DFT results

With r²SCAN + Boltzmann transport with a constant mean free path, we obtain for hexagonal GaNi2 in P63/mmc (cell and coordinates from the r²SCAN meta-GGA) (remark: this method missed its lab check; the lattice has imaginary phonons at 295 K in one or more functionals; a component's sign depends on the scattering that is assumed; the bands' parts of the mean Hall coefficient nearly cancel, so unequal scattering could change even its sign; so anisotropic that a polycrystal's value can lie far from the mean) an ordinary low-field Hall coefficient R_H for B ∥ a at 295 K (negative for electrons) of 0.076 ×10⁻¹⁰ m³/C, a normal Hall coefficient at 295 K in a weak magnetic field parallel to c (negative for n-type conduction) of 0.851 ×10⁻¹⁰ m³/C and an orientationally averaged weak-field ordinary Hall coefficient at 295 K of 0.334 ×10⁻¹⁰ m³/C.

With HSE06 + Boltzmann transport with a constant mean free path, we obtain for L10 RhV (cell and coordinates from the r²SCAN meta-GGA) (remark: the same calculation in r2SCAN missed its lab check; the lattice has imaginary phonons at 295 K in one or more functionals) an ordinary low-field Hall coefficient R_H for B ∥ a at 295 K (negative for electrons) of 0.962 ×10⁻¹⁰ m³/C, a normal Hall coefficient at 295 K in a weak magnetic field parallel to c (negative for n-type conduction) of 0.446 ×10⁻¹⁰ m³/C and an orientationally averaged weak-field ordinary Hall coefficient at 295 K of 0.790 ×10⁻¹⁰ m³/C.

With r²SCAN + spin-orbit coupling + Boltzmann transport with a constant relaxation time, we obtain for orthorhombic PdMg2La in Cmcm (structure optimized with r2SCAN, axes chosen so that b > c > a) (remark: the same calculation in r2SCAN missed its lab check on Hall coefficients for a constant mean free path; the mean Hall coefficient's sign depends on the scattering that is assumed; so anisotropic that a polycrystal's value can lie far from the mean) an ordinary low-field Hall coefficient R_H for B ∥ a at 295 K (negative for electrons) of 2.01 ×10⁻¹⁰ m³/C, an ordinary Hall effect (OHE) coefficient in a weak b-axis magnetic field at 295 K (negative for electrons) of -5.83 ×10⁻¹⁰ m³/C, a normal Hall coefficient at 295 K in a weak magnetic field parallel to c (negative for n-type conduction) of -9.28 ×10⁻¹⁰ m³/C and an orientationally averaged weak-field ordinary Hall coefficient at 295 K of -4.37 ×10⁻¹⁰ m³/C.

Calculations on orthorhombic Ga3Hf2 in Fdd2 (r2SCAN-relaxed structure, c < a < b) with LAK + Boltzmann transport with a constant relaxation time (remark: the same calculation in r2SCAN missed its lab check on Hall coefficients for a constant mean free path) yield an ordinary low-field Hall coefficient R_H for B ∥ a at 295 K (negative for electrons) of 2.47 ×10⁻¹⁰ m³/C, an ordinary Hall effect (OHE) coefficient in a weak b-axis magnetic field at 295 K (negative for electrons) of 0.827 ×10⁻¹⁰ m³/C, a normal Hall coefficient at 295 K in a weak magnetic field parallel to c (negative for n-type conduction) of 5.62 ×10⁻¹⁰ m³/C and an orientationally averaged weak-field ordinary Hall coefficient at 295 K of 2.97 ×10⁻¹⁰ m³/C.

With PBEsol + Boltzmann transport with a constant mean free path, we obtain for orthorhombic Pt2Mo in Immm (r2SCAN-optimized geometry with lattice parameters a < b < c) (remark: the same calculation in r2SCAN missed its lab check; the lattice has imaginary phonons at 295 K in one or more functionals; so anisotropic that a polycrystal's value can lie far from the mean) an ordinary low-field Hall coefficient R_H for B ∥ a at 295 K (negative for electrons) of 1.75 ×10⁻¹⁰ m³/C, an ordinary Hall effect (OHE) coefficient in a weak b-axis magnetic field at 295 K (negative for electrons) of 0.326 ×10⁻¹⁰ m³/C, a normal Hall coefficient at 295 K in a weak magnetic field parallel to c (negative for n-type conduction) of 1.38 ×10⁻¹⁰ m³/C and an orientationally averaged weak-field ordinary Hall coefficient at 295 K of 1.15 ×10⁻¹⁰ m³/C.

With r²SCAN + Boltzmann transport with a constant mean free path, we obtain for hexagonal Cu9Mg2La in P63/mmc (cell and coordinates from the r²SCAN meta-GGA) (remark: this method missed its lab check; the bands' parts of the mean Hall coefficient nearly cancel, so unequal scattering could change even its sign) an ordinary low-field Hall coefficient R_H for B ∥ a at 295 K (negative for electrons) of 3.56 ×10⁻¹⁰ m³/C, a normal Hall coefficient at 295 K in a weak magnetic field parallel to c (negative for n-type conduction) of -3.38 ×10⁻¹⁰ m³/C and an orientationally averaged weak-field ordinary Hall coefficient at 295 K of 1.24 ×10⁻¹⁰ m³/C.

With HSE06 + Boltzmann transport with a constant mean free path, we obtain for tetragonal NiZr4P in P4/mcc (cell and coordinates from the r²SCAN meta-GGA) (remark: the same calculation in r2SCAN missed its lab check) an ordinary low-field Hall coefficient R_H for B ∥ a at 295 K (negative for electrons) of 3.39 ×10⁻¹⁰ m³/C, a normal Hall coefficient at 295 K in a weak magnetic field parallel to c (negative for n-type conduction) of -3.85 ×10⁻¹⁰ m³/C and an orientationally averaged weak-field ordinary Hall coefficient at 295 K of 0.977 ×10⁻¹⁰ m³/C.

Calculations on orthorhombic InRhLu in Pnma (r2SCAN-relaxed structure, b < a < c) with r²SCAN + Boltzmann transport with a constant mean free path (remark: this method missed its lab check; so anisotropic that a polycrystal's value can lie far from the mean) yield an ordinary low-field Hall coefficient R_H for B ∥ a at 295 K (negative for electrons) of 4.31 ×10⁻¹⁰ m³/C, an ordinary Hall effect (OHE) coefficient in a weak b-axis magnetic field at 295 K (negative for electrons) of 2.38 ×10⁻¹⁰ m³/C, a normal Hall coefficient at 295 K in a weak magnetic field parallel to c (negative for n-type conduction) of 2.45 ×10⁻¹⁰ m³/C and an orientationally averaged weak-field ordinary Hall coefficient at 295 K of 3.05 ×10⁻¹⁰ m³/C.

Calculations on Th3P4-type La3Te4 (cell and coordinates from the r²SCAN meta-GGA) with HSE06 + Boltzmann transport with a constant relaxation time (remark: the same calculation in r2SCAN missed its lab check on Hall coefficients for a constant mean free path; without dispersion, so weakly bound layers or chains may lie too far apart) yield an initial slope dρ_H/dB of the ordinary Hall resistivity at 295 K (negative if electron-like) of -16.1 ×10⁻¹⁰ m³/C.

With PBEsol + Boltzmann transport with a constant mean free path, we obtain for trigonal Cu2YLiP2 in P-3m1 (cell and coordinates from the r²SCAN meta-GGA) (remark: the same calculation in r2SCAN missed its lab check) an ordinary low-field Hall coefficient R_H for B ∥ a at 295 K (negative for electrons) of -19.5 ×10⁻¹⁰ m³/C, a normal Hall coefficient at 295 K in a weak magnetic field parallel to c (negative for n-type conduction) of 12.8 ×10⁻¹⁰ m³/C and an orientationally averaged weak-field ordinary Hall coefficient at 295 K of -8.75 ×10⁻¹⁰ m³/C.

Calculations on LaPdSn in Pnma (r2SCAN structure, axes b < a < c) with LAK + Boltzmann transport with a constant relaxation time (remark: the same calculation in r2SCAN missed its lab check on Hall coefficients for a constant mean free path) yield an ordinary low-field Hall coefficient R_H for B ∥ a at 295 K (negative for electrons) of 4.94 ×10⁻¹⁰ m³/C, an ordinary Hall effect (OHE) coefficient in a weak b-axis magnetic field at 295 K (negative for electrons) of -1.28 ×10⁻¹⁰ m³/C, a normal Hall coefficient at 295 K in a weak magnetic field parallel to c (negative for n-type conduction) of 6.70 ×10⁻¹⁰ m³/C and an orientationally averaged weak-field ordinary Hall coefficient at 295 K of 3.45 ×10⁻¹⁰ m³/C.

With HSE06 + Boltzmann transport with a constant relaxation time, we obtain for orthorhombic Ni2SrP4 in Fddd (r2SCAN-optimized geometry with lattice parameters a < b < c) (remark: the same calculation in r2SCAN missed its lab check on Hall coefficients for a constant mean free path) an ordinary low-field Hall coefficient R_H for B ∥ a at 295 K (negative for electrons) of 1.28 ×10⁻¹⁰ m³/C, an ordinary Hall effect (OHE) coefficient in a weak b-axis magnetic field at 295 K (negative for electrons) of -5.96 ×10⁻¹⁰ m³/C, a normal Hall coefficient at 295 K in a weak magnetic field parallel to c (negative for n-type conduction) of 6.00 ×10⁻¹⁰ m³/C and an orientationally averaged weak-field ordinary Hall coefficient at 295 K of 0.441 ×10⁻¹⁰ m³/C.

With r²SCAN + Boltzmann transport with a constant mean free path, we obtain for Pd5HgSe in P4/mmm (r2SCAN structure) (remark: this method missed its lab check; a component's sign depends on the scattering that is assumed) an ordinary low-field Hall coefficient R_H for B ∥ a at 295 K (negative for electrons) of 6.76 ×10⁻¹⁰ m³/C, a normal Hall coefficient at 295 K in a weak magnetic field parallel to c (negative for n-type conduction) of -1.99 ×10⁻¹⁰ m³/C and an orientationally averaged weak-field ordinary Hall coefficient at 295 K of 3.84 ×10⁻¹⁰ m³/C.

Calculations on orthorhombic Cu4Zr3Si4 in Immm (r2SCAN-optimized geometry with lattice parameters a < b < c) with LAK + Boltzmann transport with a constant mean free path (remark: the same calculation in r2SCAN missed its lab check) yield an ordinary low-field Hall coefficient R_H for B ∥ a at 295 K (negative for electrons) of -1.52 ×10⁻¹⁰ m³/C, an ordinary Hall effect (OHE) coefficient in a weak b-axis magnetic field at 295 K (negative for electrons) of 3.04 ×10⁻¹⁰ m³/C, a normal Hall coefficient at 295 K in a weak magnetic field parallel to c (negative for n-type conduction) of 6.09 ×10⁻¹⁰ m³/C and an orientationally averaged weak-field ordinary Hall coefficient at 295 K of 2.54 ×10⁻¹⁰ m³/C.

With LAK + Boltzmann transport with a constant mean free path, we obtain for orthorhombic V2Nb4Si5 in Ibam (r2SCAN-relaxed structure, c < a < b) (remark: the same calculation in r2SCAN missed its lab check; a component's sign depends on the scattering that is assumed) an ordinary low-field Hall coefficient R_H for B ∥ a at 295 K (negative for electrons) of -2.48 ×10⁻¹⁰ m³/C, an ordinary Hall effect (OHE) coefficient in a weak b-axis magnetic field at 295 K (negative for electrons) of -2.54 ×10⁻¹⁰ m³/C, a normal Hall coefficient at 295 K in a weak magnetic field parallel to c (negative for n-type conduction) of 0.859 ×10⁻¹⁰ m³/C and an orientationally averaged weak-field ordinary Hall coefficient at 295 K of -1.39 ×10⁻¹⁰ m³/C.

Calculations on Y2B3C2 in Cmmm (r2SCAN structure, axes a < c < b) with PBEsol + Boltzmann transport with a constant relaxation time (remark: the same calculation in r2SCAN missed its lab check on Hall coefficients for a constant mean free path; a component's sign depends on the scattering that is assumed) yield an ordinary low-field Hall coefficient R_H for B ∥ a at 295 K (negative for electrons) of 1.02 ×10⁻¹⁰ m³/C, an ordinary Hall effect (OHE) coefficient in a weak b-axis magnetic field at 295 K (negative for electrons) of -0.814 ×10⁻¹⁰ m³/C, a normal Hall coefficient at 295 K in a weak magnetic field parallel to c (negative for n-type conduction) of 4.00 ×10⁻¹⁰ m³/C and an orientationally averaged weak-field ordinary Hall coefficient at 295 K of 1.40 ×10⁻¹⁰ m³/C.

With r²SCAN + Boltzmann transport with a constant mean free path, we obtain for Sc3RhC4 in Immm (r2SCAN structure, axes a < b < c) (remark: this method missed its lab check; the lattice has imaginary phonons at 295 K in one or more functionals; a component's sign depends on the scattering that is assumed; so anisotropic that a polycrystal's value can lie far from the mean) an ordinary low-field Hall coefficient R_H for B ∥ a at 295 K (negative for electrons) of -3.49 ×10⁻¹⁰ m³/C, an ordinary Hall effect (OHE) coefficient in a weak b-axis magnetic field at 295 K (negative for electrons) of 6.77 ×10⁻¹⁰ m³/C, a normal Hall coefficient at 295 K in a weak magnetic field parallel to c (negative for n-type conduction) of 3.03 ×10⁻¹⁰ m³/C and an orientationally averaged weak-field ordinary Hall coefficient at 295 K of 2.10 ×10⁻¹⁰ m³/C.

Calculations on hexagonal Zr5Sb3As in P63/mcm (cell and coordinates from the r²SCAN meta-GGA) with HSE06 + Boltzmann transport with a constant mean free path (remark: the same calculation in r2SCAN missed its lab check; a component's sign depends on the scattering that is assumed) yield an ordinary low-field Hall coefficient R_H for B ∥ a at 295 K (negative for electrons) of -4.28 ×10⁻¹⁰ m³/C, a normal Hall coefficient at 295 K in a weak magnetic field parallel to c (negative for n-type conduction) of 2.25 ×10⁻¹⁰ m³/C and an orientationally averaged weak-field ordinary Hall coefficient at 295 K of -2.11 ×10⁻¹⁰ m³/C.

Calculations on tetragonal Ga8CoLu2 in P4/mmm (cell and coordinates from the r²SCAN meta-GGA) with HSE06 + Boltzmann transport with a constant mean free path (remark: the same calculation in r2SCAN missed its lab check; so anisotropic that a polycrystal's value can lie far from the mean) yield an ordinary low-field Hall coefficient R_H for B ∥ a at 295 K (negative for electrons) of -3.04 ×10⁻¹⁰ m³/C, a normal Hall coefficient at 295 K in a weak magnetic field parallel to c (negative for n-type conduction) of -3.22 ×10⁻¹⁰ m³/C and an orientationally averaged weak-field ordinary Hall coefficient at 295 K of -3.10 ×10⁻¹⁰ m³/C.

Calculations on tetragonal Tl2Au in I4/mcm (cell and coordinates from the r²SCAN meta-GGA) with PBEsol + Boltzmann transport with a constant relaxation time (remark: the same calculation in r2SCAN missed its lab check on Hall coefficients for a constant mean free path) yield an ordinary low-field Hall coefficient R_H for B ∥ a at 295 K (negative for electrons) of -4.09 ×10⁻¹⁰ m³/C, a normal Hall coefficient at 295 K in a weak magnetic field parallel to c (negative for n-type conduction) of -0.467 ×10⁻¹⁰ m³/C and an orientationally averaged weak-field ordinary Hall coefficient at 295 K of -2.88 ×10⁻¹⁰ m³/C.

Calculations on orthorhombic NiSrGe2 in Cmcm (r2SCAN-relaxed structure, c < a < b) with HSE06 + Boltzmann transport with a constant relaxation time (remark: the same calculation in r2SCAN missed its lab check on Hall coefficients for a constant mean free path; a component's sign depends on the scattering that is assumed; so anisotropic that a polycrystal's value can lie far from the mean) yield an ordinary low-field Hall coefficient R_H for B ∥ a at 295 K (negative for electrons) of 3.22 ×10⁻¹⁰ m³/C, an ordinary Hall effect (OHE) coefficient in a weak b-axis magnetic field at 295 K (negative for electrons) of 0.679 ×10⁻¹⁰ m³/C, a normal Hall coefficient at 295 K in a weak magnetic field parallel to c (negative for n-type conduction) of 0.797 ×10⁻¹⁰ m³/C and an orientationally averaged weak-field ordinary Hall coefficient at 295 K of 1.57 ×10⁻¹⁰ m³/C.

With PBEsol + Boltzmann transport with a constant relaxation time, we obtain for Li2AuSn in F-43m (r2SCAN structure) (remark: the same calculation in r2SCAN missed its lab check on Hall coefficients for a constant mean free path) an initial slope dρ_H/dB of the ordinary Hall resistivity at 295 K (negative if electron-like) of 2.23 ×10⁻¹⁰ m³/C.

Calculations on Pd2PbBi in Cm (r2SCAN structure, axes c < a < b) with HSE06 + Boltzmann transport with a constant mean free path (remark: the same calculation in r2SCAN missed its lab check; the mean Hall coefficient's sign depends on the scattering that is assumed) yield an orientationally averaged weak-field ordinary Hall coefficient at 295 K of 0.214 ×10⁻¹⁰ m³/C.

Calculations on tetragonal TlPd5P in P4/mmm (cell and coordinates from the r²SCAN meta-GGA) with PBEsol + Boltzmann transport with a constant relaxation time (remark: the same calculation in r2SCAN missed its lab check on Hall coefficients for a constant mean free path; the mean Hall coefficient's sign depends on the scattering that is assumed) yield an ordinary low-field Hall coefficient R_H for B ∥ a at 295 K (negative for electrons) of 1.97 ×10⁻¹⁰ m³/C, a normal Hall coefficient at 295 K in a weak magnetic field parallel to c (negative for n-type conduction) of 3.74 ×10⁻¹⁰ m³/C and an orientationally averaged weak-field ordinary Hall coefficient at 295 K of 2.56 ×10⁻¹⁰ m³/C.

With HSE06 + Boltzmann transport with a constant mean free path, we obtain for Hg3NbF6 in P-31m (r2SCAN structure) (remark: the same calculation in r2SCAN missed its lab check; without dispersion, so weakly bound layers or chains may lie too far apart; the mean Hall coefficient's sign depends on the scattering that is assumed; may not be converged; so anisotropic that a polycrystal's value can lie far from the mean; numerically unsure, as it hardly conducts in one direction) an ordinary low-field Hall coefficient R_H for B ∥ a at 295 K (negative for electrons) of -1.73 ×10⁻¹⁰ m³/C, a normal Hall coefficient at 295 K in a weak magnetic field parallel to c (negative for n-type conduction) of -2.14 ×10⁻¹⁰ m³/C and an orientationally averaged weak-field ordinary Hall coefficient at 295 K of -1.87 ×10⁻¹⁰ m³/C.

Calculations on tetragonal lanthanum aluminum germanide in I41md (cell and coordinates from the r²SCAN meta-GGA) with LAK + Boltzmann transport with a constant mean free path (remark: the same calculation in r2SCAN missed its lab check) yield an ordinary low-field Hall coefficient R_H for B ∥ a at 295 K (negative for electrons) of -37.0 ×10⁻¹⁰ m³/C, a normal Hall coefficient at 295 K in a weak magnetic field parallel to c (negative for n-type conduction) of 83.6 ×10⁻¹⁰ m³/C and an orientationally averaged weak-field ordinary Hall coefficient at 295 K of 3.21 ×10⁻¹⁰ m³/C.

With LAK + Boltzmann transport with a constant relaxation time, we obtain for ZrRuP in Pnma (r2SCAN structure, axes b < a < c) (remark: the same calculation in r2SCAN missed its lab check on Hall coefficients for a constant mean free path) an ordinary low-field Hall coefficient R_H for B ∥ a at 295 K (negative for electrons) of -0.842 ×10⁻¹⁰ m³/C, an ordinary Hall effect (OHE) coefficient in a weak b-axis magnetic field at 295 K (negative for electrons) of 0.148 ×10⁻¹⁰ m³/C, a normal Hall coefficient at 295 K in a weak magnetic field parallel to c (negative for n-type conduction) of -0.397 ×10⁻¹⁰ m³/C and an orientationally averaged weak-field ordinary Hall coefficient at 295 K of -0.364 ×10⁻¹⁰ m³/C.

Calculations on h-RuZrAs (cell and coordinates from the r²SCAN meta-GGA) with r²SCAN + Boltzmann transport with a constant mean free path (remark: this method missed its lab check; so anisotropic that a polycrystal's value can lie far from the mean) yield an ordinary low-field Hall coefficient R_H for B ∥ a at 295 K (negative for electrons) of -0.494 ×10⁻¹⁰ m³/C, a normal Hall coefficient at 295 K in a weak magnetic field parallel to c (negative for n-type conduction) of 21.2 ×10⁻¹⁰ m³/C and an orientationally averaged weak-field ordinary Hall coefficient at 295 K of 6.73 ×10⁻¹⁰ m³/C.

With PBEsol + Boltzmann transport with a constant mean free path, we obtain for tetragonal GaZr in I41/amd (cell and coordinates from the r²SCAN meta-GGA) (remark: the same calculation in r2SCAN missed its lab check; the mean Hall coefficient's sign depends on the scattering that is assumed; so anisotropic that a polycrystal's value can lie far from the mean) an ordinary low-field Hall coefficient R_H for B ∥ a at 295 K (negative for electrons) of -1.11 ×10⁻¹⁰ m³/C, a normal Hall coefficient at 295 K in a weak magnetic field parallel to c (negative for n-type conduction) of 0.521 ×10⁻¹⁰ m³/C and an orientationally averaged weak-field ordinary Hall coefficient at 295 K of -0.568 ×10⁻¹⁰ m³/C.

With LAK + Boltzmann transport with a constant mean free path, we obtain for Mo3Pd2N in P4132 (r2SCAN structure) (remark: the same calculation in r2SCAN missed its lab check; the mean Hall coefficient's sign depends on the scattering that is assumed) an initial slope dρ_H/dB of the ordinary Hall resistivity at 295 K (negative if electron-like) of 5.86 ×10⁻¹⁰ m³/C.

With HSE06 + Boltzmann transport with a constant mean free path, we obtain for tetragonal Zr5Te4 in I4/m (cell and coordinates from the r²SCAN meta-GGA) (remark: the same calculation in r2SCAN missed its lab check; a component's sign depends on the scattering that is assumed) an ordinary low-field Hall coefficient R_H for B ∥ a at 295 K (negative for electrons) of -0.659 ×10⁻¹⁰ m³/C, a normal Hall coefficient at 295 K in a weak magnetic field parallel to c (negative for n-type conduction) of 5.26 ×10⁻¹⁰ m³/C and an orientationally averaged weak-field ordinary Hall coefficient at 295 K of 1.31 ×10⁻¹⁰ m³/C.

Calculations on MnP-type nickel monosilicide in Pnma (r2SCAN-relaxed structure, b < a < c) with PBEsol + Boltzmann transport with a constant relaxation time (remark: the same calculation in r2SCAN missed its lab check on Hall coefficients for a constant mean free path) yield an ordinary low-field Hall coefficient R_H for B ∥ a at 295 K (negative for electrons) of 0.928 ×10⁻¹⁰ m³/C, an ordinary Hall effect (OHE) coefficient in a weak b-axis magnetic field at 295 K (negative for electrons) of -2.89 ×10⁻¹⁰ m³/C, a normal Hall coefficient at 295 K in a weak magnetic field parallel to c (negative for n-type conduction) of 1.12 ×10⁻¹⁰ m³/C and an orientationally averaged weak-field ordinary Hall coefficient at 295 K of -0.279 ×10⁻¹⁰ m³/C.